Simulation summary

compound	symmetry	theory	result
potassium hexafluorotantalate	P4<sub>2</sub>/mcm	r2SCAN	electron eff. mass (ab plane) 32 m_e
HfCl2	P21/m	r²SCAN+rVV10	conduction-band effective mass along b 0.22 m_e; m<sub>e</sub>* (3° from a*) 3.8 m_e; electron m* at 3° relative to the c axis 28 m_e
CsNi2Se3	P-3m1	r²SCAN+rVV10	electron eff. mass (ab plane) 0.43 m_e; c-axis electron effective mass 35 m_e
SrLaMnNbO6	Pc	r²SCAN+U	conduction-band effective mass along b 3.8 m_e; effective electron mass at 14° to the ab-plane normal 4.3 m_e; effective electron mass at 14° to the a direction 5.6 m_e